{"formula": "MgO", "sg": "Fm-3m", "case": "B on Mg's site next to a vacancy of O, charge +2, Cs symmetry", "xc": "RPBE at r²SCAN's lattice", "average B–O bond length over 3 bonds to the defect B [Å]": 1.418}